We ran HSE06 on monoclinic Y6C2Te3Se (C2/m) and found that its calculated band gap with spin-orbit coupling is 0.00 eV.
When orthorhombic Ti2Mn2Ir2GaAl (C222) is calculated with r2SCAN, the electrons per atom (filled shells, Ga 4s) is 1.2, the band centre from the valence band top (filled shells, Ga 4s) is -7.83 eV, the electrons per atom (filled shells, Ga 4p) is 2.8, the band centre from the valence band top (filled shells, Ga 4p) is -3.80 eV, the electrons per atom (filled shells, Al 3p) is 2.7 and the band centre from the valence band top (filled shells, Al 3p) is -3.73 eV.